La3ThZn2 [Fmm2]
functional: r²SCAN
average bond length from La to its 15 closest atoms: 3.680 angstrom